Within TASK, an O vacancy near the interface of amorphous HfO2 on amorphous InGaZn4O7 (2.0 Å into the amorphous InGaZn4O7 from interface 2, at a site bonded to 1 Ga + 1 In + 2 Zn) (remark: one site in one model; shallow levels aren't counted; the defect moves or rebonds away from this site; includes a wider rearrangement of the stack; a lower structure may be missing) is found to have a stable charge with the Fermi level at the VBM of amorphous InGaZn4O7 of 2 e and a stable charge with the Fermi level at the CBM of amorphous InGaZn4O7 of 0.00 e.
Within TASK, substitutional titanium (Ti_Zn) with additional hydrogen near the a-Al2O3/a-InGaZn4O7 heterointerface (2.3 Å from interface 1 on the amorphous InGaZn4O7 side) (remark: one site in one model; shallow levels aren't counted; includes a wider rearrangement of the stack; a lower state of another sort isn't counted) is found to have a stable charge with the Fermi level at the VBM of amorphous InGaZn4O7 of 3 e and a stable charge with the Fermi level at the CBM of amorphous InGaZn4O7 of 1 e.